DFT results

Within DFT-PBEsol, BaZnBO$_{3}$F (P$\bar{6}$) is found to have a crystallographic density D$_{x}$ of 4.96 g/cm³ and a ΔE vs. competing phases of 26 meV atom⁻¹. Fe$_{2}$CaAs$_{2}$ (I4/mmm) was studied in DFT-r2SCAN, where its crystallographic density D$_{x}$ equals 5.39 g/cm³, its ΔE vs. competing phases equals 7 meV atom⁻¹, its atomisation energy per atom equals 4.01 eV per atom and its N(E$_{F}$) equals 0.11 per eV per atom. NbSi (Cmcm) was studied in DFT-r2SCAN, where its crystallographic density D$_{x}$ equals 6.55 g/cm³, its atomisation energy per atom equals 6.16 eV per atom and its N(E$_{F}$) equals 0.512 per eV per atom. Within DFT-r2SCAN, AlHf$_{2}$C MAX phase is found to have a crystallographic density D$_{x}$ of 9.94 g/cm³, a ΔE vs. competing phases of 24 meV atom⁻¹, an atomisation energy per atom of 6.80 eV per atom and a N(E$_{F}$) of 0.27 per eV per atom. When AlHf2C (P63/mmc) is measured, the density is 9.94 g/cm³ (theoretical density from lattice parameters). RhSc$_{2}$N (P4mm) was studied in DFT-PBEsol, where its crystallographic density D$_{x}$ equals 6.23 g/cm³, its ΔE vs. competing phases equals 62 meV atom⁻¹ and its N(E$_{F}$) equals 0.21 per eV per atom. SrN4 (I4/mmm) was studied in DFT-r2SCAN, where its crystallographic density D$_{x}$ equals 3.06 g/cm³, its atomisation energy per atom equals 4.52 eV per atom and its N(E$_{F}$) equals 0.617 per eV per atom. Within DFT-r2SCAN, Ba6IrPt (R3) is found to have a crystallographic density D$_{x}$ of 4.89 g/cm³, a ΔE vs. competing phases of -8 meV atom⁻¹, an atomisation energy per atom of 3.54 eV per atom and a N(E$_{F}$) of 0.79 per eV per atom. Within r²SCAN+rVV10, In$_{2}$BaP$_{2}$ (P6$_{3}$/mmc) is found to have a crystallographic density D$_{x}$ of 5.14 g/cm³, a ΔE vs. competing phases of 6 meV atom⁻¹ and an atomisation energy per atom of 3.69 eV per atom. Within r²SCAN+rVV10, ZnCuLuTe$_{3}$ (R3m) is found to have a crystallographic density D$_{x}$ of 6.96 g/cm³, a ΔE vs. competing phases of 31 meV atom⁻¹ and an atomisation energy per atom of 3.80 eV per atom. Within DFT-r2SCAN, baddeleyite-type TiO2 (P21/c) is found to have a crystallographic density D$_{x}$ of 4.57 g/cm³, a ΔE vs. competing phases of 41 meV atom⁻¹ and an atomisation energy per atom of 6.74 eV per atom. In experiments on it, the density is 4.72 g/cm³ (akaogiite). In experiments on TiO2 (rutile, P42/mnm), the cohesive energy is 6.63 eV per atom. Within DFT-r2SCAN, CrB-type ScSi is found to have a crystallographic density D$_{x}$ of 3.35 g/cm³, a ΔE vs. competing phases of -78 meV atom⁻¹, an atomisation energy per atom of 5.22 eV per atom and a N(E$_{F}$) of 0.49 per eV per atom. Experiment gives ScSi (Cmcm) a density of 3.363 g/cm³ (X-ray). Within DFT-HSE06, Al$_{3}$InS$_{6}$ (I4$_{1}$/amd) is found to have a crystallographic density D$_{x}$ of 3.25 g/cm³. AlSc$_{3}$La$_{4}$O$_{12}$ (P2$_{1}$/c) was studied in DFT-r2SCAN, where its crystallographic density D$_{x}$ equals 5.92 g/cm³, its ΔE vs. competing phases equals 27 meV atom⁻¹ and its atomisation energy per atom equals 7.03 eV per atom. CdYLa$_{6}$ (P$\bar{6}$2c) was studied in DFT-r2SCAN, where its crystallographic density D$_{x}$ equals 6.25 g/cm³, its ΔE vs. competing phases equals 54 meV atom⁻¹, its atomisation energy per atom equals 3.67 eV per atom and its N(E$_{F}$) equals 1.11 per eV per atom. Within DFT-r2SCAN, ZrLu$_{2}$N$_{3}$ (P$\bar{3}$m1) is found to have a crystallographic density D$_{x}$ of 10.48 g/cm³, a ΔE vs. competing phases of 1 meV atom⁻¹, an atomisation energy per atom of 6.83 eV per atom and a N(E$_{F}$) of 0.16 per eV per atom. Within DFT-HSE06, TiMn$_{5}$O$_{12}$ (C2/m) is found to have a crystallographic density D$_{x}$ of 5.11 g/cm³ and a ΔE vs. competing phases of 14 meV atom⁻¹. Au3NbTe4 (P2/m) was studied in r²SCAN+rVV10, where its crystallographic density D$_{x}$ equals 9.46 g/cm³, its ΔE vs. competing phases equals 186 meV atom⁻¹, its atomisation energy per atom equals 3.59 eV per atom and its N(E$_{F}$) equals 0.46 per eV per atom. Ti$_{3}$HfN$_{5}$ (Cmcm) was studied in DFT-r2SCAN, where its crystallographic density D$_{x}$ equals 7.12 g/cm³, its ΔE vs. competing phases equals 0 meV atom⁻¹, its atomisation energy per atom equals 6.74 eV per atom and its N(E$_{F}$) equals 0.25 per eV per atom. Within r²SCAN+U, MnGe(BO3)2 (P312) is found to have a crystallographic density D$_{x}$ of 4.37 g/cm³ and a ΔE vs. competing phases of 103 meV atom⁻¹. GaMnCsF$_{7}$ (C2) was studied in r²SCAN+U, where its crystallographic density D$_{x}$ equals 4.35 g/cm³ and its ΔE vs. competing phases equals 20 meV atom⁻¹. zinc-blende GaN (F-43m) was studied in DFT-r2SCAN, where its crystallographic density D$_{x}$ equals 6.09 g/cm³, its ΔE vs. competing phases equals 7 meV atom⁻¹ and its atomisation energy per atom equals 4.43 eV per atom. Measurements on it find a density of 6.095 g/cm³ (zincblende). Measurements on GaN (wurtzite, P63mc) find a cohesive energy of 4.64 eV per atom. Rb$_{2}$Cs$_{2}$Se (P$\bar{4}$2m) was studied in DFT-PBEsol, where its crystallographic density D$_{x}$ equals 2.74 g/cm³, its ΔE vs. competing phases equals 100 meV atom⁻¹ and its N(E$_{F}$) equals 0.46 per eV per atom. Within DFT-r2SCAN, WSi2N4 (P63/mmc) is found to have a crystallographic density D$_{x}$ of 6.69 g/cm³ and an atomisation energy per atom of 6.29 eV per atom. Bi$_{2}$Te (P$\bar{3}$m1) was studied in r²SCAN+rVV10, where its crystallographic density D$_{x}$ equals 8.63 g/cm³, its atomisation energy per atom equals 2.68 eV per atom and its N(E$_{F}$) equals 0.042 per eV per atom. Within DFT-r2SCAN, C15 Co$_{2}$Hf is found to have a crystallographic density D$_{x}$ of 12.03 g/cm³, a ΔE vs. competing phases of 22 meV atom⁻¹, an atomisation energy per atom of 5.55 eV per atom and a N(E$_{F}$) of 0.43 per eV per atom. NaScS2 (R-3m) was studied in DFT-r2SCAN, where its crystallographic density D$_{x}$ equals 2.73 g/cm³, its ΔE vs. competing phases equals -168 meV atom⁻¹ and its atomisation energy per atom equals 4.77 eV per atom. Within optB86b-vdW, NbWO4 (I41md) is found to have a crystallographic density D$_{x}$ of 8.19 g/cm³, a ΔE vs. competing phases of 51 meV atom⁻¹ and a N(E$_{F}$) of 0.29 per eV per atom. Within DFT-r2SCAN, Fe6GeTe4Se4 (C222) is found to have a crystallographic density D$_{x}$ of 5.29 g/cm³, a ΔE vs. competing phases of 16 meV atom⁻¹ and an atomisation energy per atom of 3.65 eV per atom. AlPS4 (P-42c) was studied in r²SCAN+rVV10, where its crystallographic density D$_{x}$ equals 2.15 g/cm³, its ΔE vs. competing phases equals -16 meV atom⁻¹ and its atomisation energy per atom equals 3.94 eV per atom. LuScPdB3C3Bi (R3) was studied in DFT-r2SCAN, where its crystallographic density D$_{x}$ equals 6.90 g/cm³, its ΔE vs. competing phases equals 110 meV atom⁻¹ and its atomisation energy per atom equals 6.08 eV per atom. Within r²SCAN+rVV10, NbO$_{2}$ (P2$_{1}$/c) is found to have a crystallographic density D$_{x}$ of 5.90 g/cm³, a ΔE vs. competing phases of 31 meV atom⁻¹, an atomisation energy per atom of 6.94 eV per atom and a N(E$_{F}$) of 0.39 per eV per atom. Experiment gives NbO2 (I41/a) a density of 5.9 g/cm³ (single crystal, 293 K). Experiment gives NbO2 (tetragonal, I41/a) a cohesive energy of 6.9272 eV per atom (0 K). BeGeS$_{2}$Cl$_{2}$ (I4$_{1}$/a) was studied in DFT-r2SCAN, where its crystallographic density D$_{x}$ equals 2.39 g/cm³, its ΔE vs. competing phases equals 35 meV atom⁻¹ and its atomisation energy per atom equals 3.69 eV per atom.